Calculated properties

Within PBEsol, the (1 1 0) surface plane of AgCuInSc (F-43m) (film thickness 13.8 Å) is found to have a work function of 4.14 eV.
Within PBEsol, a neutral missing S atom (VS) (next to 2 Ta and 1 Zr) in a sheet of S$_6$TaZr$_2$ (27 atoms/cell) is found to have a work function of 5.27 eV.
The (1 0 0) surface plane of Ca$_2$CuFeO$_3$Se (P4/nmm) (film thickness 9.5 Å) was studied in PBEsol, where its work function equals 3.56 eV.
Within PBEsol, the (10-10) surface plane of ordered W$_{1.5}$Mo$_{1.5}$Al (R32) (film thickness 8.1 Å) is found to have a work function of 4.41 eV.
The (1 1 0) surface plane of Mg$_5$Ni (P4/mmm) (film thickness 4.4 Å) was studied in PBEsol, where its work function equals 3.48 eV.
Within r2SCAN+D3(BJ)-ATM, the (0 1 0) surface plane of CuLa$_3$Pt (C2/m) (film thickness 8.1 Å) is found to have a work function of 2.89 eV.
The (11-20) surface of TaNbC2 (R3m) (9.3 Å film) was studied in N12, where its work function equals 3.59 eV.
Within rev-vdW-DF2, the (1 1 0) surface plane of C$_3$Hf$_2$Mo$_2$ (C2/m) (film thickness 9.0 Å) is found to have a work function of 3.20 eV.
Within PBEsol, the (10-11) surface plane of MgZr$_2$ (C2/m) (film thickness 13.7 Å) is found to have a work function of 3.86 eV.
The (110) surface of MgHfNiCu (F-43m) (4.4 Å film) was studied in r2SCAN, where its work function equals 3.83 eV.
The (1 1 0) surface plane of CdPb$_2$SnTe$_4$ (P4mm) (film thickness 15.8 Å) was studied in PBEsol, where its work function equals 4.35 eV.
Within r2SCAN+SOC, the (1 0 1) surface plane of ordered MgIn$_{0.8}$Al$_{0.2}$ (P4/mmm) (film thickness 9.4 Å) is found to have a work function of 3.88 eV.
The (0 1 0) surface plane of Te$_3$TiZr (P2$_1$/m) (film thickness 5.7 Å) was studied in r2SCAN+D3(BJ)-ATM, where its work function equals 4.72 eV.
Within r2SCAN+D3(BJ), a 2D sheet of MoReS$_6$Ti (Cm) (number of layers: 1) is found to have a work function of 5.59 eV.
The (11-20) surface plane of Ir$_2$NiPd (R-3m) (film thickness 6.7 Å) was studied in r2SCAN, where its work function equals 4.83 eV.
Within LDA, a slab cut parallel to the (010) plane of LaNi$_2$Zn$_5$ (film thickness ~7 Å, plane indexed on the ordered lattice) is found to have a work function of 4.17 eV.
Within BEEF-vdW, the (10-10) surface plane of Bi$_2$Sr$_6$Zn (P-62m) (film thickness 22.9 Å) is found to have a work function of 2.76 eV.
The (1 1 0) surface plane of FeGaRhRu (F-43m) (film thickness 4.2 Å) was studied in HSE06 (remark: doubtful), where its work function equals 4.57 eV.
The (1 1 0) surface plane of CaPt$_2$Y (P4/mmm) (film thickness 4.9 Å) was studied in MS-PBEl, where its work function equals 2.75 eV.
Within vdW-DF-C09, the (0 0 1) surface plane of Co$_2$Ni$_8$Pt (C2/m) (film thickness 10.7 Å) is found to have a work function of 3.95 eV.
The (11-20) surface plane of CaIn$_2$LaRh$_4$ (P-6m2) (film thickness 4.5 Å) was studied in PBEsol, where its work function equals 3.56 eV.
A (100) film of SrMnSi (about 10 Å thick (on the ordered crystal's own axes), with Ca for the outermost Sr) was studied in PBEsol, where its work function equals 3.42 eV.
Within HSE06, the (10-10) surface plane of D019 Ir$_3$W (film thickness 4.8 Å) is found to have a work function of 4.98 eV.
A (100) film of CaNiPN (about 7 Å thick (on the ordered crystal's own axes), with Pb for the outermost Ca) was studied in SCAN+rVV10, where its work function equals 3.60 eV.
The (11-20) surface of Ta2AlC (R3m) (9.2 Å film) was studied in r2SCAN+D3(BJ)-ATM+SOC, where its work function equals 3.72 eV.
Within HSE06, the (010) surface of Ti2W (P21/m) (4.5 Å film) is found to have a work function of 4.40 eV.
The (1 0 0) surface plane of Ag$_3$Ga$_2$Sc$_2$ (Cmmm) (film thickness 10.3 Å) was studied in r2SCAN+D3(BJ)-ATM (remark: doubtful: the differences between the cells may be largely numerical noise or rounding), where its work function equals 3.85 eV.
Within rVV10, the (100) surface of TiSi (Cmmm) (5.4 Å film) is found to have a work function of 4.13 eV.
The (10-10) surface of Ti3Cu4Si2 (P-62m) (15.7 Å film) was studied in vdW-DF3-opt2, where its work function equals 3.93 eV.
Within PBEsol+SOC, the (0 1 0) surface plane of CrRu$_2$ (Pnma) (film thickness 4.0 Å) is found to have a work function of 4.82 eV.
The (101) surface of Ba5Mg4Ga (P4/mmm) (8.1 Å film) was studied in PBEsol, where its work function equals 2.69 eV.
The (1 0 0) surface plane of AlCaZn$_3$ (I4mm) (film thickness 10.4 Å) was studied in r2SCAN+D3(BJ), where its work function equals 3.81 eV.